First-principles data

Crystal  Symmetry  Theory  a [Å]  Unit-cell edge length b [Å]  c lattice constant [Å]  Density [g/cm3]  Average nearest-neighbor distance ⟨d_NN⟩ [Å]  Average distance from Cs to its 8 nearest neighbors [Å]
CsCuS2  No. 63  r²SCAN  6.221  13.65  6.649  3.065  2.532  3.660